Simulation summary

hexagonal YLuCl6 (yttrium lutetium chloride) (space group P-6) | PBE0@PBE | calculated largest gap near E_F 6.012 eV | calculated energy gap between occupied and unoccupied states 6.012 eV